Crystal	Space group	Case	Method	Calculated band gap [eV]
LiNaPb2Cl6	R3	R3 order with 100% unlike pairs	DFT-r2SCAN	4.4
C6H6N4O2	P-1	+2% biaxial strain in the (100) plane	rVV10	2.3